Compound	Case	Functional	Remark	Result
hydroxylated monoclinic ZrO2(-111) facet bearing 4.5 bridging OH groups per square nanometer	reaction [C6H6N]* + Ru(tmm)(CO)3 → [C6H6N]Ru(tmm)(CO)2* + CO (Ru(tmm)(CO)3 = tricarbonyl(trimethylenemethane)ruthenium) at a full inhibitor layer of aniline (bound by aniline + OH* → C6H6N* + H2O; 2.3 per nm²), less one molecule per cell,, 1.33 nm² cell	rev-vdW-DF2//r²SCAN+rVV10	not checked against measurements	reaction energy (from the separated reactants to the adsorbed products) 0.80 eV
amorphous organosilicate dielectric (SiCOH) with a CH2 bridge fraction of 0.25 (model composition Si32C16O48H32)	reaction Si-C + HF → Si-F + H-C of one molecule with one Si-C bond, at one 1.86 Å bond picked for a low transition state, with the attacked Si bonded to 2 O and 2 C, and the leaving C to 2 H and 2 Si at angles of 105°, 106° and 126° to the bond	rev-vdW-DF2 on r²SCAN+rVV10 geometries	the same calculation in r2SCAN+rVV10 missed its lab check on reaction energies; the glass is a bond-switching model	reaction energy (from the free gas and the empty glass, negative if favourable) -1.24 eV
decomposition of adsorbed SiI to I and Si adatoms over silicon-terminated IrSi(011) (lattice constants ordered b < a < c)	-	rev-vdW-DF2	not checked against measurements; an adsorbate has partly split	reaction energy (each species adsorbed separately) -0.17 eV
the reaction CH3NH* → CH2NH* + H* on W(110)	-	rev-vdW-DF2	not checked against measurements	reaction energy (each species adsorbed separately) -0.68 eV
amorphous Al2O3 film surface with an areal OH density of 7.2/nm²	reaction OH* + ethanedithiol → C2H5S2* + H2O (ethanedithiol = 1,2-ethanedithiol), 1.11 nm² cell	optB88-vdW//r²SCAN+rVV10	not checked against measurements; one patch of a glass that a learned potential made; the slab has a lower form	reaction energy (from the separated reactants to the adsorbed products) -0.78 eV; reaction energy (from the separated reactants to the separated products) -0.22 eV; desorption energy of the gaseous product 0.55 eV
the reaction Co(Me-amd)* → Co(CH3NC(CH3)NCH2)* + H* on Co(0001)	Me-amd: N,N'-dimethylacetamidinate	rev-vdW-DF2	this method puts whole depositions too far uphill	reaction energy (each species adsorbed separately) -0.33 eV
α-cristobalite SiO2(101) with 4.9 single silanols per nm²	reaction O-HfCl3* + OH → O-HfCl2(OH)* + Cl (ligand's substitution by a radical; following O-H* + HfCl4 → O-HfCl3* + HCl; the grafted Hf is bonded to one O and one OH of the surface), 1.63 nm² cell	r²SCAN+rVV10	not checked against measurements	reaction energy (from the separated reactants to the separated products) -0.44 eV; reaction energy (from the separated reactants to the adsorbed products, before desorption) -0.82 eV; desorption energy of the gaseous product 0.38 eV
reaction cyclo[CH2CHCHCHCHCH]* → C6H6* + H* on Si-terminated C54-TiSi2(111)	-	r²SCAN+rVV10//rev-vdW-DF2	not checked against measurements	reaction energy (each species adsorbed separately) -0.55 eV
surface reaction AlCl(ads) + H(ads) → Al(ads) + HCl(ads) on Ni(111)	-	r²SCAN+rVV10//rev-vdW-DF2	this method puts whole depositions too far uphill	reaction energy (each species adsorbed separately) 2.43 eV
F-terminated Si(100)-(2×1), one F per dimer atom	etch step (*Si)2GeF2 + F2(g) → (*Si)GeF3 + *SiF (F2 breaking the Ge-Si back bond; once the site has reacted with 1 F2; Ge in place of the reacting Si atom), 1.18 nm² cell	ωB97M-V//r²SCAN+rVV10	not checked against measurements	reaction energy (from the separated reactants to the product, at the best site found) -6.95 eV
reaction Ta((CH3)3CN)(CH3NCH2)(N(CH3)2)2* → Ta((CH3)3CN)(N(CH3)2)2* + CH3NCH2* on Si-terminated TaSi2(10-12)	-	r²SCAN+rVV10//rev-vdW-DF2	this method puts whole depositions too far uphill	reaction energy (each species adsorbed separately) -1.29 eV
the reaction RuCl2(CO)3* + B* → RuCl(CO)3* + BCl* on Ru(0001)	-	rev-vdW-DF2	this method puts whole depositions too far uphill	reaction energy (each species adsorbed separately) -0.54 eV
Mo(HBr)(NH)* dissociation to Mo(NH)* + HBr* on β-Mo2N(001) (Mo/N termination)	-	r²SCAN+rVV10//rev-vdW-DF2	this method puts whole depositions too far uphill; the program warned about an electronic state	reaction energy (each species adsorbed separately) 0.25 eV
amorphous SiN:H network in which H makes up 20% of the atoms (Si44N62H26 cell)	reaction Si-H + CH3OH → Si-OCH3 + H2 of one molecule with one Si-H bond, at one 1.49 Å bond picked for a low product, with the attacked Si bonded to 1 H and 3 N, and the leaving H to 1 Si	rev-vdW-DF2 on r²SCAN+rVV10 geometries	the same calculation in r2SCAN+rVV10 missed its lab check on reaction energies; the glass is a bond-switching model	reaction energy (from the free gas and the empty glass, with the by-product removed to the gas, negative if favourable) -1.49 eV
decomposition of surface-bound CHCOH to surface-bound CCOH and hydrogen adatom on Cu(111)	-	rev-vdW-DF2	not checked against measurements	reaction energy (each species adsorbed separately) 0.85 eV
hydrogenated amorphous silicon carbide (SiC:H) with 42% H (modelled as Si40C44H60)	reaction Si-CH3 + H2 → Si-H + CH4 of one molecule with one Si-CH3 bond, lowest found in a search over such bonds	r²SCAN on r²SCAN+rVV10 geometries	the same calculation in r2SCAN+rVV10 missed its lab check on reaction energies; the glass is a bond-switching model	reaction energy (from the free gas and the empty glass, with the by-product removed to the gas, negative if favourable) -0.69 eV
the reaction CCC* → C2* + C* on Mo(321)	-	optB88-vdW//rev-vdW-DF2	not checked against measurements	reaction energy (each species adsorbed separately) -0.50 eV
*SiClF2 → *SiF2 + *Cl on t-WSi2(112) (tetragonal phase, Si-terminated)	-	optB88-vdW//rev-vdW-DF2	not checked against measurements	reaction energy (each species adsorbed separately) -0.17 eV
surface reaction Al(CH3CH(CH2)CH3)F2(ads) → Al(CH3CH(CH2)CH3)F(ads) + F(ads) on aluminum-terminated Al3Ta(110)	-	optB88-vdW//rev-vdW-DF2	this method puts whole depositions too far uphill	reaction energy (each species adsorbed separately) 0.76 eV
bare Si0.5Ge0.5(100), with buckled dimers (p(2×2))	etch step (*Ge)2(*SiBr)GeBr → (*Ge)2GeBr2 + *Si (Br moving from its neighbour; once the site has reacted with 1 Br2), 1.22 nm² cell	RPBE//r²SCAN+rVV10	not checked against measurements; one random arrangement of the alloy; other bonds change too	reaction energy (to the product, at the best site found) 2.41 eV
Rh(CH2CHCHCH2)* + O* -> Rh* + CH2CHCHCH2O* on rhodium(111)	-	rev-vdW-DF2	this method puts whole depositions too far uphill	reaction energy (each species adsorbed separately) 0.72 eV
decomposition of surface-bound CH3CH2CH to surface-bound CH3CH2C and hydrogen adatom on Ir(111)	-	rev-vdW-DF2	not checked against measurements	reaction energy (each species adsorbed separately) -0.93 eV
the reaction Cu(CH3)* → Cu* + CH3* on Al-terminated θ-CuAl2(001)	-	RPBE//rev-vdW-DF2	this method puts whole depositions too far uphill; the surface itself rearranges	reaction energy (each species adsorbed separately) -0.04 eV
AlN(0001) with every outermost Al atom capped, 75% by NH2 and 25% by NH3	reaction N-H* + Ru(cymene)(chd) → N-Ru(chd)(cymene·H)* (Ru(cymene)(chd) = (1,3-cyclohexadiene)(p-cymene)ruthenium), 1.00 nm² cell	r²SCAN+rVV10	not checked against measurements; the path runs on past a lower product; the polar slab has an unscreened field	reaction energy (from the separated reactants to the adsorbed products) 1.34 eV
cyclo[CH2CH2CH2CH2CH2CH2](a) → cyclo[CH2CH2CH2CH2CH2CH](a) + H(a) step on a Mo3Si(110) slab with Si termination	-	rev-vdW-DF2	not checked against measurements	reaction energy (each species adsorbed separately) 0.21 eV
OSG (SiCOH) with one methyl group per three Si atoms (modeled as Si30C10O55H30)	reaction Si-O + HCl → Si-Cl + H-O of one molecule with one Si-O bond, at one 1.65 Å bond picked for a low transition state, with the attacked Si bonded to 3 O and 1 C, and the leaving O to 2 Si at an angle of 122° to the bond	PBE0-D3(BJ) on r²SCAN+rVV10 geometries	the same calculation in r2SCAN+rVV10 missed its lab check on reaction energies; the glass is a bond-switching model	reaction energy (from the free gas and the empty glass, negative if favourable) 0.11 eV
the reaction Al(CH2CHCH2)Cl* → AlCl* + CH2CHCH2* on Al/Co-terminated CoAl(110)	-	rev-vdW-DF2	this method puts whole depositions too far uphill	reaction energy (each species adsorbed separately) -0.25 eV
Al(CH3)3Br(ads) → Al(CH3)2Br(ads) + CH3(ads) on γ-TiAl(110) with Al termination	-	rev-vdW-DF2	this method puts whole depositions too far uphill	reaction energy (each species adsorbed separately) -0.47 eV
amorphous HfO2 with 6.7 OH per nm²	reaction O-H* + MoCl5 → O-MoCl4* + HCl at a full inhibitor layer of butylphosphonic acid (bound by BuPO3H2 + OH* → PC4H10O3* + H2O; 3.3 per nm²), less one molecule per cell,, 1.19 nm² cell	rev-vdW-DF2//r²SCAN+rVV10	not checked against measurements; a product has no bond to the surface, and might desorb; one patch of a glass that a learned potential made; the separated products may be too high	reaction energy (from the separated reactants to the separated products) -0.77 eV
dissociation of adsorbed SiCl2F into adsorbed SiCl2 and F on Ni/Si-terminated NiSi(010) (b < a < c setting)	-	RPBE//rev-vdW-DF2	not checked against measurements	reaction energy (each species adsorbed separately) -0.60 eV
a-Si3N4 slab terminated by NH2 (4.3 nm⁻²) and NH (4.3 nm⁻²)	reaction N-H* + MoO2Cl2 → N-MoO2Cl* + HCl at a full inhibitor layer of benzotriazole (bound by benzotriazole + NH2* → C6H4N3* + NH3; 3.4 per nm²), 1.16 nm² cell	rev-vdW-DF2//r²SCAN+rVV10	not checked against measurements; its edge-sharing tetrahedra may be unusually reactive; one patch of a glass that a learned potential made; other bonds change too; the slab has a lower form	reaction energy (from the separated reactants to the separated products) 0.54 eV
reaction Ni(acac)* → Ni(CH3C(O)CC(CH3)O)* + H* on Al/Ni-terminated NiAl(110)	acac: acetylacetonate	r²SCAN+rVV10//rev-vdW-DF2	this method puts whole depositions too far uphill	reaction energy (each species adsorbed separately) 0.06 eV